First-principles data

Compound	System	Theory	Fraction of the mode's kinetic energy localized on the defect's B atom	Fraction of the mode's kinetic energy on an N atom 1.32 Å from the defect N (larger fraction of 2 such atoms)	Kinetic energy distribution (KED) fraction of the mode for N at 1.32 Å from the defect N (lower-share atom of 2)	Normalized kinetic energy distribution (KED) weight in the mode for a neighboring N atom 1.46 Å away from the defect's B	Normalized kinetic energy distribution (KED) weight in the mode for a neighboring N atom 1.45 Å away from the defect's B	Fraction of the mode's kinetic energy localized on the defect's N atom
alpha-gallium nitride	boron–nitrogen defect pair (B_{Ga}–Nᵢ), charge +3, Cs symmetry, local vibrational mode: the 4th highest of 13	r2SCAN	0.45	0.16	0.14	0.10	0.10	0.03